{"formula": "Mo", "sg": "Im-3m, no. 229", "case": "P substituting for Mo at a ⟨100⟩ edge dislocation, Burgers vector ⟨100⟩, line along ⟨011⟩, glide plane (011), one defect per 8.9 Å of line", "xc": "GGA-PBEsol", "distance from P to its nearest atom (in the bulk) [Å]": 2.68, "Löwdin charge of P (in the bulk) [e]": -0.18}
{"formula": "GaAs", "sg": "F-43m, no. 216", "case": "Ga-site P at the 30° As-core Shockley partial, Burgers vector 1/6⟨112⟩, line along ⟨110⟩, glide plane (111), core structure: glide set, with its core atoms paired along the line, one defect per 16.0 Å of line", "xc": "r2SCAN meta-GGA", "distance from P to its nearest atom (in the bulk, charge +2) [Å]": 2.39, "Löwdin charge of P (in the bulk, charge +2) [e]": 0.32}